Simulation summary

compound  theory  remark  height of the Al atom above the outermost atomic plane (q = -1) [Å]  Bader (QTAIM) charge of the Al atom, q = -1 [e]
Al_ad on the S-terminated surface of free-standing monolayer WSSe (Janus 2H)  hybrid DFT (HSE06)  such sites, shapes and spins missed their lab check  1.80  0.91